DFT results

- BaMgO$_2$ (#129): PBEsol average electron effective mass 0.51 m_e
- Li$_2$YScSe$_2$S$_2$ (#10): r2SCAN+D3(BJ)-ATM (remark: doubtful) average electron effective mass 0.52 m_e
- Rb$_2$NaP (#194): LDA average electron effective mass 0.13 m_e
- Sr$_2$CrTaO$_6$ (#87): PBEsol (remark: not the ground state) average electron effective mass 0.59 m_e
- Cd$_2$Hg$_2$ZnTe$_5$ (#44): r2SCAN average electron effective mass 0.04 m_e
- ZnHgSi$_2$O$_6$ (#146): HSE12+SOC average electron effective mass 0.36 m_e
- Y$_2$In$_2$AlN$_5$ (#166): r2SCAN (remark: doubtful) average electron effective mass 0.42 m_e
- AgZnAlS$_3$ (#8): vdW-DF3-opt1 average electron effective mass 0.19 m_e